We ran r²SCAN+U on the CrGeWO6 (110) surface (space group P4_2nm, no. 102) (terminated by 3 O over Cr2Ge2W2O6, from the bulk band edges) and found that its electron affinity is 4.73 eV.